DFT-PBE predicts that orthorhombic ordered Mg₀.₅Cd₀.₂₅Zn₀.₂₅O (Amm2) has an energy of formation of -1.90 eV/atom.

PET-OMAD-S (machine-learned potential) gives Sc2AsN (Cm) an energy of formation of -1.38 eV/atom.

DFT-PBEsol gives monoclinic GaB₃PSb₂As (Pm) an energy of formation of 0.22 eV/atom.

DFT-PBEsol predicts that hexagonal Al₃LuC₃ (P6₃/mmc) has an energy of formation of -0.36 eV/atom.